Simulation summary

| formula | symmetry | case | method | remark | result | expt. |
|---|---|---|---|---|---|---|
| Zn₆Cr | I4/mmm, No. 139 | - | LDA | - | average DOS within approximately ±0.4 eV of the Fermi level 0.573 states/eV per atom; maximum spin magnetic moment on a single atom 0.844 Bohr magnetons | - |
| CrGaSe3 | Cc | Ti substituting for Cr, 1 in 6 | PET-OMat-S (machine-learned potential) | doubtful: it includes the strain energy of another functional's geometry | substitution energy -1.3 eV | - |
| hafnon (hafnium silicate) | - | Cd replacing Hf (Cd(Hf)), 1 in 6 | TM | - | substitution energy 11.9 eV | - |
| AlZrMg₁₄ | Amm2, No. 38 | Ag replacing Mg (Ag(Mg)) (site 5 of 7), 1 in 28 | r2SCAN | - | cell parameter a 10.10 Å; b-axis length 6.174 Å; length of lattice vector c 11.07 Å; ⟨d⟩ from the doped site to its 12 NNs 3.098 Å; ΔV/V (per-atom volumes) -1.579 % | - |
| InAuPt₂La₃Mg₂(010) | Amm2, No. 38 | 13.2 Å film | PBEsol | - | E_vac − EF 2.8 eV | - |
| Al₅P₄Sb(010) | Cm, No. 8 | 5.9 Å film | EV93 | - | conduction band minimum below the vacuum level 4.7 eV | - |
| wurtzite manganese telluride | - | - | PBEsol | not the ground state | cell parameter a 4.442 Å; length of lattice vector c 7.233 Å; density ρ 4.904 g cm⁻³; average nearest-neighbour interatomic distance 2.716 Å; minimum atomic pair distance r_min 2.716 Å | a = 4.48, c = 7.32 Å (wurtzite, 298 K); MnTe (α, NiAs type, P63/mmc): density = 6.062 g/cm³ (298 K, X-ray unit cell volume) |
| Mg₂NaKP₂ | P4mm, No. 99 | Te replacing P (Te(P)) (site 2 of 2), 1 in 8 | AM05 | doubtful: the cells may be in different spin or electronic states, so their differences needn't come from the stated change | calculated largest gap near EF 1.307 eV | - |
| ThCr2Si2-type Fe₂TbGe₂(100) | I4/mmm, No. 139 | 4.0 Å film | PBEsol+DMFT | 4f levels left out | calculated VBM–CBM gap 0.0 eV | - |
| diniobium carbide (Nb₂C) | Pnma, No. 62 | Si replacing C (Si(C)), 1 in 8 | rev-vdW-DF2 | - | average DOS within approximately ±0.4 eV of the Fermi level 0.551 states/eV per atom | - |
| Mg₅SrSe₆ | C2/m, No. 12 | - | PBEsol | - | formation energy per atom -1.4 eV/atom | - |
| YFePdSi2 | I-4m2 | (100) surface, 5.9 Å film | HSE06 | doubtful: it includes the strain energy of another functional's geometry | specific surface energy 1.4 J/m2 | - |